First-principles data

| crystal | case | functional | remark | participation of the named motion in the band [%] |
|---|---|---|---|---|
| a-SiO₂ with 4.1 surface OH sites per nm² | band of the skeletal bend at CH bonded to two C and Hf (the lower in wavenumber of 2 such; 2 modes per cell) at the reacting site before the step O-H* + O-Hf(C5H5)(NMe2)2* → (O)2Hf(C5H5)(NMe2)* + HNMe2 (earlier: HfCp(NMe2)3 binds at O-H and loses NMe2 as HNMe2), 1.5 nm² supercell | r²SCAN+rVV10 | one small patch, and a learned potential made the glass | 80 |
| H-terminated Si(111) (apart from the reaction site) | band of the Si-Ge stretch of GeH3 bonded to Si (mixed with the motion of the slab's own bonds; one mode per cell) at the reacting site after the step GeH4(g) → GeH3* + H* (at two neighbouring top atoms (bare Si and bare Si)), 1.2 nm² supercell | r²SCAN+rVV10 | the product may have lower forms; less sure, as it couples to atoms that were held | 65 |
| bare (0001)-oriented β-Si₃N₄ surface | band of the rock of CH2 bonded to C and N (mixed with the rock of CH3 bonded to C; 3 modes per cell) at the reacting site after the step Hf(NEtMe)4 → Hf(NEtMe)3* + NEtMe*, 1.5 nm² supercell | r²SCAN+rVV10 | the product may have lower forms | 46 |
| hydroxylated m-HfO₂(-111) surface (OH coverage: 2.3 nm⁻² terminal, 2.3 nm⁻² bridging) | band of the skeletal bend at Hf bonded to six O (mixed with the skeletal bend at Mo bonded to five C and O; skeletal bend at Hf bonded to seven O; one mode per cell) at the reacting site after the step Mo(CO)6 → Mo(CO)5* + CO, 1.3 nm² supercell | r²SCAN+rVV10 | the product may have lower forms; less sure, as it couples to atoms that were held | 26 |